PBEsol ΔSCF on r²SCAN+rVV10 geometries predicts that an O atom (in C2H3Cl2HfO2; bonded to C and Hf; one of 2 alike) of the adsorbed product of the step O-HfCl3* + AcOH → O-HfCl2(OAc)* + HCl (earlier: HfCl4 binds at O-H and loses Cl as HCl) on (101) face of alpha-cristobalite SiO<sub>2</sub> carrying 4.9 hydroxyls per square nanometre as single silanols (surface coverage 0.61 nm⁻²) (remark: its lab check passed, but had no case like this; the product may have lower forms) has an O 1s core-level binding energy (CLBE, from the surface's pre-adsorption vacuum level, aligned to one measured peak) of 538.20 eV and a ΔE<sub>B</sub>(O 1s) relative to the substrate line of 0.26 eV.
r²SCAN + transition-state theory predicts that hydrogen interstitial defect in a-In-W-O, In/W = 14/1 (number of atoms: 156, sample index: 4) (remark: a learned potential made the glass; not checked against measurements) has a ratio of proton to deuteron diffusivity at 100 °C of 1.8, a ratio of proton to deuteron diffusivity at 200 °C of 1.6, a ratio of proton to deuteron diffusivity at 300 °C of 1.4 and a ratio of proton to deuteron diffusivity at 400 °C of 1.4.
r²SCAN+rVV10 predicts that initially bare monoclinic WO3(001), after adsorbing 5.5 HF per nm² (1.08 nm² cell) (remark: from a provisional projection) has an initial-state average ICOHP of the back bonds to O left unbroken, for surface W that gains 1 added F neighbours of -7.01 eV and a mean ICOHP of the intact W–O back bonds after modification, for surface W bonded to 1 added F of -7.12 eV.
r²SCAN+rVV10 gives the reaction GeCl4(g) + H* → GeCl3* + HCl(g) (exchange with a surface group; the two bonds swap partners) at a surface Ge atom on Ge(110) surface covered with adsorbed hydrogen (1.36 nm² supercell) (remark: not checked against measurements) an E<sub>a</sub> (relative to the adsorbed state) of 2.14 eV, a saddle-point energy relative to the separated reactants of 1.84 eV, an E<sub>a</sub>,rev (from adsorbed products) of 2.26 eV and an overall kinetic barrier for reaction and desorption (largest cumulative climb between any state and a later one) of 2.14 eV.
r²SCAN+rVV10//rev-vdW-DF2 predicts that RhCl(CO)2 adsorbed on Al/Rh-terminated RhAl(110) precovered with 5.9 CH3 per nm² (1.01 nm² cell) (remark: the same calculation in rev-vdW-DF2 missed its lab check on clean surfaces; it may split as it lands) has an adsorption energy ΔE<sub>ads</sub> (exothermic negative) of -2.78 eV.
DD-PBE0 gives hydrogen interstitial (H_i) in a-Ga-Sn-Zn-O with Ga:Sn:Zn = 1:2:4 (sample size 12 (sites that can act as electron traps), Fermi level at E<sub>C</sub>) (remark: a learned potential made the glass; not checked against measurements) a proportion of sites with a stable charge of -1 of 50 % and a proportion of sites with a stable charge of +1 of 50 %.
LAK on r²SCAN geometries predicts that an O atom (bonded to 2 In and 1 Ga; 2.69 Å from the defect) at interstitial H (charge +1; as a hydroxyl; nearest metals Ga at 2.2 Å, Ga at 2.4 Å, Ga at 2.5 Å, In at 2.9 Å and Ga at 3.3 Å) in amorphous In-Ga oxide (In:Ga = 1:2) (remark: such values missed their lab check; a learned potential made the glass) has a ¹⁷O C_Q of 5.56 MHz.
HSE06 predicts that defect complex of W_Ga and H near the interface of amorphous SiO<sub>2</sub> on amorphous InGaZnO<sub>4</sub> (0.3 Å into the a-InGaZnO<sub>4</sub> from interface 1) (remark: one site in one model; the passivant doesn't stay bonded at the defect; an unsure charge correction; its depth differs with its charge; not checked against measurements) has a detachment energy of hydrogen as a free atom when the Fermi level lies at the valence band edge of amorphous InGaZnO<sub>4</sub> of 5.40 eV and an E<sub>b</sub>(H) at E<sub>F</sub> = midgap of a-InGaZnO<sub>4</sub> (vs. free H atom, E<sub>b</sub> > 0 means bound) of 4.09 eV.
r²SCAN+rVV10 predicts that a surface Co atom (bonded to 9 Co, and to Cl of the adsorbate; 0.1 Å above the adsorbate-free surface's top heavy atom; one of 5 alike) beside the adsorbed product of the step AlCl3 → AlCl2* + Cl* on clean Co(0001) surface (surface coverage 1.19 nm⁻²) (remark: the product may have lower forms) has a Co-Co bond length (min) of 2.41 Å, a maximum Co–Co bond length of 2.54 Å and an interatomic distance of the Co-Cl bond (substrate to adsorbate) of 2.53 Å.
r2SCAN predicts that an O atom (bonded to 1 In, 1 Ga and 1 Zn; 3.72 Å from the defect) at an O vacancy with one H 3.4 Å away (charge -1; as H on metal; the missing O was bonded to 1 Ga and 2 Zn; the metals nearest to the vacant site are Zn at 1.6 Å, Zn at 1.7 Å, Zn at 2.1 Å, Zn at 2.2 Å and Zn at 3.3 Å) in amorphous In-Ga-Zn oxide (In:Ga:Zn = 1:1:4) (remark: not checked against measurements; a learned potential made the glass; it may ionize in a larger cell; metals trap two of the electrons, and in HSE06 such forms are almost never as stable as charge +1; includes a lasting rearrangement of the glass; without the cell's charged background, about 0.2 eV higher per unit of positive charge; with the core hole its sign may differ) has a ΔE<sub>B</sub>(O 1s, initial state) with respect to the pristine-film O average of -0.16 eV and an initial-state O 1s core-level shift (CLS) from the same atom's binding energy in the pristine structure of 0.05 eV.
r²SCAN with half a core hole predicts that an O atom (neighbours Ga at 1.89 Å (which has 4 O), Ga at 1.90 Å (4 O), Zn at 1.97 Å (4 O)) in amorphous GaZnO_x (Ga/Zn = 1/2) (defect-free, melt-quenched sample 5, broadened by 1 eV, energy scale aligned to the experimental peak of ZnO) (remark: not checked against measurements; a learned potential made the glass) has a peak absorption cross section at the oxygen K edge (1st peak out of 3) of 1.28 Mb, a cross section at the 2nd of 3 maxima in the O K-edge NEXAFS of 0.79 Mb and an O K-edge XANES peak cross-section (peak 3 of 3) of 0.64 Mb.
r²SCAN+rVV10 predicts that the band of the antisymmetric C-H stretch of CH3 bonded to C (2 modes per cell) at the reacting site after the step O-H* + Ru(EtCp)(dmpd) → O-Ru(EtCp)* + Hdmpd (dmpd = 2,4-dimethylpentadienyl) on hydroxylated monoclinic HfO2(-111), with 2.3 terminal OH and 2.3 bridging OH per nm² (1.3 nm² cell) (remark: the product may have lower forms) has a mean length of the bonds involved in the stretch of 1.093 Å and a bond-projected interatomic force constant in Cartesian coordinates of 30.0 eV/Å².